DFT results

According to DFT-PBEsol, a lead dopant on a magnesium site in ilmenite-type MgGeO₃ (R-3, No. 148) (1 in 8) has a substitution energy E_sub of 5.63 eV.

At the optB86b-vdW level, an iodine dopant on a sulfur site in 2H-TaS₂ (1 in 16) (remark: doubtful: it includes the strain energy of another functional's geometry) shows a substitution energy E_sub of 0.33 eV.

At the DFT-HSE06 level, a gallium dopant on an indium site (site 4 of 4) in In₂SiO₅ (P-1, No. 2) (1 in 8) (remark: doubtful: it includes the strain energy of another functional's geometry) shows a substitution energy E_sub of -0.58 eV.

According to DFT-PBEsol, an indium dopant on a tin site in Ca₃ZnAl₃Sn₂ (P31m, No. 157) (1 in 12) has a substitution energy E_sub of 0.55 eV.

According to DFT-r2SCAN, a lead dopant on a bismuth site in a sheet of ordered BiSbS₁.₅Te₁.₅ (1 in 4) (remark: doubtful) has a substitution energy E_sub of -0.14 eV.

At the PET-OMat-S+D3(BJ) (machine-learned potential) level, a selenium dopant on a molybdenum site in 3R-MoS₂ (R3m, No. 160) (1 in 12) shows a substitution energy E_sub of 5.72 eV.

According to DFT (LDA), a cadmium dopant on a zinc site in Sr₂ZnS₃ (Pnma, No. 62) (1 in 8) (remark: doubtful: it includes the strain energy of another functional's geometry) has a substitution energy E_sub of 0.60 eV.

According to DFT-r2SCAN, a sulfur dopant on a nitrogen site in Co₃N (P6₃22, No. 182) (1 in 6) has a substitution energy E_sub of 0.61 eV.